When 4H-SiC(000-1) covered by PtSn is calculated with r2SCAN with HSE06 band edges (remark: this method failed its lab check), the electron barrier is 1.12 eV and the hole barrier is 2.01 eV.

When Ni(111) on an Y2SiO5(001) substrate is calculated with r2SCAN+rVV10 with HSE06 band edges, the electron barrier is 3.48 eV.

When AlGaN2(0001) covered by V3Ge is calculated with r2SCAN with HSE06 band edges (remark: this method failed its lab check), the electron barrier is 1.31 eV and the hole barrier is 2.87 eV.

When the GaSb/a-B0.9Ca0.1O1.45 interface is calculated with r2SCAN with hybrid band edges (remark: a learned potential made the glass; this method failed its lab check), the electron barrier is 3.424 eV and the hole barrier is 5.532 eV.